{"compound": "bare amorphous Al2O3", "system": "C atom (bonded to 3 H and N; one of 2 alike) of intact adsorbed HNMe2, coverage 0.90 per nm²", "method": "r2SCAN ΔSCF on r2SCAN+rVV10 geometries", "remark": "not checked against measurements; one small patch, and a learned potential made the glass", "core-level C 1s binding-energy shift relative to C bonded to 3 H and N in gaseous HNMe2 [eV]": 0.89, "initial-state part of the C 1s shift (relative to C bonded to 3 H and N in gaseous HNMe2) [eV]": 1.86, "final-state (screening) part of the C 1s shift (relative to C bonded to 3 H and N in gaseous HNMe2) [eV]": -0.97}
{"compound": "OH-terminated α-cristobalite SiO2(101) bearing 4.9 single Si–OH groups per square nanometer", "system": "C atom (in C2H7Cl2HfN2; bonded to 3 H and N; one of 2 alike) of the adsorbed product of the step O-HfCl3* + Me2NNH2 → O-HfCl2(NHNMe2)* + HCl (earlier: HfCl4 binds at O-H and loses Cl as HCl), adsorbed at an areal density of 0.61/nm²", "method": "r2SCAN ΔSCF on r2SCAN+rVV10 geometries", "remark": "not checked against measurements; the product may have lower forms", "core-level C 1s binding-energy shift (relative to C bonded to 3 H and N in gaseous Me2NNH2, a mean over 2 such atoms) [eV]": -0.47, "initial-state part of the C 1s shift (relative to C bonded to 3 H and N in gaseous Me2NNH2, a mean over 2 such atoms) [eV]": 0.51, "final-state (screening) part of the C 1s shift (relative to C bonded to 3 H and N in gaseous Me2NNH2, a mean over 2 such atoms) [eV]": -0.98}